| crystal | symmetry | functional | resistivity times mean free path along worst axis [×10⁻¹⁶ Ω m²] |
|---|---|---|---|
| Pd-Hf-Ga compound Pd2HfGa | P63/mmc, #194 | r2SCAN | 19.5 |